Computed values

1. FE Hf0.5Zr0.5O2(111) (Pca2_1) between (111)-oriented iridium plates with no voltage across them, 6 cation planes thick, ordered alloy, fcc Ir strained to fit the film, abrupt single-domain model, polarization counted from cubic fluorite, with 1/2 O removed and 1/2 N added for each outermost cation at its top interface, polarized away from the top interface, planes counted from the interface that the polarization points away from: r²SCAN+rVV10 (remark: not checked against measurements) avg. cation Bader charge, cation plane no. 1 2.57 e, avg. cation Bader charge, cation plane no. 2 2.67 e, avg. cation Bader charge, cation plane no. 3 2.67 e, avg. cation Bader charge, cation plane no. 4 2.67 e, avg. cation Bader charge, cation plane no. 5 2.67 e, avg. cation Bader charge, cation plane no. 6 2.55 e